TiF4/Co(0001), clean surface, coverage 1.19 × 10¹⁴ cm⁻², molecular state by vdW-DF2 → minimum Ti-Co distance between adsorbate Ti and surface Co 2.48 Å